Within GGA-PBEsol, LaNiMnGe2 in F222 is found to have a magnetic moment per atom of 0.68 μB per atom.
Cs2CrF5 in P4/mmm was studied in r²SCAN+rVV10, where its magnetic moment per atom equals 0.00 μB per atom.
RbFeSe2 in C2/c (-0.8% biaxial strain in the (010) plane) was studied in HSE06, where its magnetic moment per atom equals 0.00 μB per atom.
Within r²SCAN+rVV10, CdI2-type vanadium diiodide (uniaxial strain ∥ [11̄00]: +1.5%) is found to have a magnetic moment per atom of 1.00 μB per atom.
TiMnRu2 in P4/mmm was studied in r²SCAN, where its magnetic moment per atom equals 0.82 μB per atom.
Mn₂Au₃Cu in No. 123 was studied in BEEF-vdW, where its magnetic moment per atom equals 0.00 μB per atom.
Within GGA-PBEsol, CuC₂N₂O₂ in No. 2 (remark: not the ground state) is found to have a magnetic moment per atom of 0.14 μB per atom.
Within HSE06, D019 Fe₃Ga in No. 194 ((101̄0)-plane biaxial strain: +1.6%) is found to have a magnetic moment per atom of 2.19 μB per atom.
MoRuIrO6 in P3m1 (+0.5% biaxial strain in the (0001) plane) was studied in GGA-PBEsol, where its magnetic moment per atom equals 0.21 μB per atom.
Within r²SCAN+SOC, Fe₂Rh in No. 227 is found to have a magnetic moment per atom of 2.16 μB per atom.
MnPt₈ in No. 139 was studied in LDA, where its magnetic moment per atom equals 0.48 μB per atom.
BaFeSO₆ in No. 149 was studied in PBE0, where its magnetic moment per atom equals 0.22 μB per atom.
FeRh₄ in No. 87 was studied in LDA (remark: not the ground state), where its magnetic moment per atom equals 0.58 μB per atom.
MoAlO₄ in No. 65 (in the MoInO₄ lattice) was studied in r²SCAN, where its magnetic moment per atom equals 0.17 μB per atom.
Within HSE06, Sr₄Mn₄SnGe₃ in No. 107 (remark: not the ground state) is found to have a magnetic moment per atom of 1.62 μB per atom.
VBrCl in No. 156 was studied in LDA (remark: not the ground state), where its magnetic moment per atom equals 1.00 μB per atom.
Cr6ZnSi in P4/mmm was studied in GGA-PBEsol (remark: doubtful), where its magnetic moment per atom equals 0.61 μB per atom.
Mn₄HgSTe₄ in No. 160 (in the Mg₄HgSTe₄ lattice) was studied in BLYP, where its magnetic moment per atom equals 1.98 μB per atom.
Within GGA-PBEsol, NiSiO₃ (nickel metasilicate) in No. 148 (in the NiGeO₃ lattice) is found to have a magnetic moment per atom of 0.40 μB per atom.
Within HISS, NaRuF₆ in No. 148 (remark: doubtful: it relaxed to a cell whose proportions differ from the given one's by over 8%) is found to have a magnetic moment per atom of 0.38 μB per atom.
Within HSEsol, Pt₂Fe₇ in No. 162 is found to have a magnetic moment per atom of 2.45 μB per atom.
Within r²SCAN, Fe₃GaAl₂ in No. 123 ((001)-plane biaxial strain: -3.6%) is found to have a magnetic moment per atom of 0.84 μB per atom.
Within MS0, MnIr7 in Fm-3m (remark: not the ground state) is found to have a magnetic moment per atom of 0.36 μB per atom.
Within GGA-PBEsol, MnNbPt₂ in No. 123 is found to have a magnetic moment per atom of 0.48 μB per atom.
Within rev-vdW-DF2, Fe2Pt3Ni in C2/m is found to have a magnetic moment per atom of 1.31 μB per atom.
cubic nickel monoxide was studied in HSE06 (remark: not the ground state), where its magnetic moment per atom equals 1.00 μB per atom.
paramontroseite vanadium dioxide was studied in optPBE-vdW, where its magnetic moment per atom equals 0.33 μB per atom.
D019 Ni₃In (uniaxial strain ∥ [11̄00]: -0.8%) was studied in WC, where its magnetic moment per atom equals 0.13 μB per atom.
VWS₂Te₂ in No. 156 was studied in HSE06, where its magnetic moment per atom equals 0.17 μB per atom.
Within HSE12s, wolframite-type nickel molybdate ((010)-plane biaxial strain: +1%) (remark: not the ground state) is found to have a magnetic moment per atom of 0.33 μB per atom.
GdTi₂Mn₃ in No. 123 was studied in r²SCAN+SOC (remark: not the ground state; doubtful), where its magnetic moment per atom equals 2.07 μB per atom.
Within HSE06, CoSr₂I₆ in No. 12 is found to have a magnetic moment per atom of 0.33 μB per atom.